YSc2AlS6 (R3) was studied in DFT (r2SCAN), where its averaged Y self-IFC equals 140 N/m, its averaged Sc self-IFC equals 133 N/m, its averaged Al self-IFC equals 101 N/m and its averaged S self-IFC equals 117 N/m.

monoclinic CoK2F4 (C2/m) was studied in r2SCAN+U, where its square root of the a-axis mean-square displacement of F at 298 K equals 0.136 Å, its F rms displacement from equilibrium along b, ⟨u_b²⟩^(1/2), at 298 K equals 0.133 Å and its 298 K rms displacement ⟨u_c²⟩^(1/2) of fluorine atoms equals 0.131 Å.